* Sn2Li5 (R-3m), (0001)-oriented surface, slab thickness = 6.6 Å: LDA (VWN) (remark: doubtful: it includes the strain energy of another functional's geometry) surface energy σ 0.78 J/m²
* ordered Mg0.5Zn0.5Te (Pmc21), (110)-oriented surface, slab thickness = 3.9 Å: PET-OMat-S (machine-learned potential) surface energy σ 0.21 J/m²
* beta-LiAsSe2, (010)-oriented surface, slab thickness = 10.8 Å: GGA-PBE (remark: doubtful: it includes the strain energy of another functional's geometry) surface energy σ 0.14 J/m²
* FeNaAs (P4/nmm), (100)-oriented surface, slab thickness = 3.9 Å: DFT-LDA (remark: doubtful: it includes the strain energy of another functional's geometry) surface energy σ 1.20 J/m²
* V2LiNaO6 (C2/c), (001)-oriented surface, slab thickness = 8.0 Å: GGA-PBEsol surface energy σ 0.36 J/m²
* L12 Pd3Sn (Pm-3m), (111) surface, 9.3 Å film: PET-MAD-S 1.6 (machine-learned potential) surface energy σ 1.28 J/m²
* ordered GaAs0.5P0.5 (Cm), (010)-oriented surface, slab thickness = 5.9 Å: GGA-PBEsol surface energy σ 0.74 J/m²
* ordered Li2S0.5Se0.5 (R-3m), (11-20)-oriented surface, slab thickness = 6.2 Å: GGA-PBE surface energy σ 0.46 J/m²
* zinc-blende HfC (F-43m), (110) surface, 3.5 Å film: GGA-PBE (remark: doubtful: it includes the strain energy of another functional's geometry) surface energy σ 1.94 J/m²; vs lab value: HfC (phase not stated): mean surface energy 1.825 J/m² (1773 K, multiphase equilibrium)
* Cu2MgO3 (Pmmn), (010)-oriented surface, slab thickness = 9.5 Å: revPBE+D3(BJ) (remark: doubtful: it includes the strain energy of another functional's geometry) surface energy σ 1.81 J/m²
* Heusler SnMnNi2 (Fm-3m), (110)-oriented surface, slab thickness = 8.4 Å: GGA-PBE (remark: doubtful: it includes the strain energy of another functional's geometry) surface energy σ 1.33 J/m²
* Ni3Pd2 (Immm), (001)-oriented surface, slab thickness = 6.8 Å: MACE-MPA-0 (machine-learned potential) surface energy σ 1.56 J/m²
* zinc-blende CdS, (110)-oriented surface, slab thickness = 14.6 Å: GGA-PBE surface energy σ 0.36 J/m²
* NiMgO2 (R-3m), (11-20)-oriented surface, slab thickness = 4.5 Å: GGA-PBEsol surface energy σ 1.84 J/m²
* L12 FePd3, (111)-oriented surface, slab thickness = 4.4 Å: LDA (VWN) (remark: doubtful: it includes the strain energy of another functional's geometry) surface energy σ 1.93 J/m²
* ordered InTe0.5S0.5 (Pmn21), (100)-oriented surface, slab thickness = 6.4 Å: GGA-PBE surface energy σ 0.29 J/m²
* ZrTiO4 (C2/m), (001) surface, 14.5 Å film: r²SCAN (remark: doubtful: it includes the strain energy of another functional's geometry) surface energy σ 0.95 J/m²
* hcp Rh, (0001)-oriented surface, slab thickness = 6.5 Å: DFT-LDA (remark: doubtful: it includes the strain energy of another functional's geometry) surface energy σ 2.64 J/m²
* Cu2Ca3O4Cl2 (I4/mmm), (101)-oriented surface, slab thickness = 3.8 Å: SevenNet-l3i5 (machine-learned potential) surface energy σ 0.67 J/m²
* Ni3Sn4 (C2/m), (001) surface, 10.0 Å film: GGA-PBEsol surface energy σ 1.08 J/m²
* wurtzite MgSe (P63mc), (10-10)-oriented surface, slab thickness = 18.3 Å: PBE+D3(BJ) (remark: doubtful: it includes the strain energy of another functional's geometry) surface energy σ 0.60 J/m²
* rock-salt LiH, (001)-oriented surface, slab thickness = 22.1 Å: revPBE (remark: doubtful: it includes the strain energy of another functional's geometry) surface energy σ 0.21 J/m²
* ordered InP0.75As0.25 (Cm), (010)-oriented surface, slab thickness = 10.5 Å: GGA-PBEsol surface energy σ 0.58 J/m²
* Ti2CN (C2/m), (010) surface, 7.5 Å film: r²SCAN (remark: doubtful: it includes the strain energy of another functional's geometry) surface energy σ 3.43 J/m²